Calculated properties

Calculations on orthorhombic CaGa (Cmcm) with PBE+D3(BJ) yield a density of states within about 0.2 eV of the Fermi energy of 0.453 states/eV per atom and a mean Fermi velocity ⟨v_F⟩ of 5.590 10⁵ m/s.
With DFT-r2SCAN, we obtain for tetragonal In2AlAs2Sb (I-4m2) a formation energy per atom of -0.37 eV per atom.
Calculations on loellingite iron diarsenide (+3% [100] uniaxial strain) with DFT-PBEsol yield a minimum optical phonon frequency ω_min at the Γ point (imaginary modes negative) of 121.7 cm⁻¹, a directionally averaged lattice thermal conductivity κ_L at 300 K of 31.27 W m⁻¹ K⁻¹ and a direction-averaged lattice contribution to the thermal conductivity at 300 K with every element isotopically pure of 31.45 W m⁻¹ K⁻¹.
With DFT (LDA), we obtain for cubic LaIn3 (Pm-3m) (remark: doubtful) a density of states within about 0.2 eV of the Fermi energy of 0.562 states/eV per atom and a mean Fermi velocity ⟨v_F⟩ of 4.732 10⁵ m/s.